tetragonal CuAlSiSe4 [I-4] / r2SCAN / Al quadrupolar coupling constant CQ (absolute value): 0.330 MHz / highest nuclear quadrupole resonance frequency of aluminum: 0.099 MHz / silicon electric field gradient (Vzz): 0.11 ×10²¹ V/m² / EFG asymmetry parameter η at the Si site: 0.00 / selenium electric field gradient (Vzz): 23.9 ×10²¹ V/m² / EFG asymmetry parameter η at the Se site: 0.93
CoRuF5 [C2/c] / r²SCAN+U / Ru quadrupolar coupling constant CQ (absolute value): 213 MHz / highest nuclear quadrupole resonance frequency of ruthenium: 62.5 MHz
triclinic CaMn2O4 [P-1] / r²SCAN+U / Mn quadrupolar coupling constant CQ (absolute value): 17.0 MHz / highest nuclear quadrupole resonance frequency of manganese: 4.82 MHz
tetragonal LiReO2F4 [P-421m] / r²SCAN+rVV10 / Re quadrupolar coupling constant CQ (absolute value): 1069 MHz / highest nuclear quadrupole resonance frequency of rhenium: 293 MHz / oxygen electric field gradient (Vzz): 8.03 ×10²¹ V/m² / EFG asymmetry parameter η at the O site: 0.23 / O quadrupolar coupling constant CQ (absolute value): 4.97 MHz / highest nuclear quadrupole resonance frequency of oxygen: 1.48 MHz
tetragonal RhPdZnGa [P4mm] / r2SCAN / Zn quadrupolar coupling constant CQ (absolute value): 2.95 MHz / highest nuclear quadrupole resonance frequency of zinc: 0.884 MHz / gallium electric field gradient (Vzz): 0.11 ×10²¹ V/m² / EFG asymmetry parameter η at the Ga site: 0.00 / Ga quadrupolar coupling constant CQ (absolute value): 0.456 MHz / highest nuclear quadrupole resonance frequency of gallium: 0.228 MHz
orthorhombic Sr2OI2 [Ibam] / r²SCAN+rVV10 / O quadrupolar coupling constant CQ (absolute value): 0.602 MHz / highest nuclear quadrupole resonance frequency of oxygen: 0.163 MHz / iodine electric field gradient (Vzz): 7.55 ×10²¹ V/m² / EFG asymmetry parameter η at the I site: 0.46 / I quadrupolar coupling constant CQ (absolute value): 126 MHz / highest nuclear quadrupole resonance frequency of iodine: 36.3 MHz
tetragonal Li2CaMoF8 [I-4] / r²SCAN+U / Mo quadrupolar coupling constant CQ (absolute value): 0.827 MHz / highest nuclear quadrupole resonance frequency of molybdenum: 0.248 MHz
tetragonal Sr3AlO4F [I4/mcm] / r2SCAN / O quadrupolar coupling constant CQ (absolute value): 1.27 MHz / highest nuclear quadrupole resonance frequency of oxygen: 0.377 MHz / fluorine electric field gradient (Vzz): 0.92 ×10²¹ V/m² / EFG asymmetry parameter η at the F site: 0.00